Simulation summary

| formula | symmetry | theory | net magnetic moment μ [μB/atom] |
|---|---|---|---|
| CsBiGeS₄ | P2₁/c, monoclinic | r2SCAN+rVV10 | 0.00 |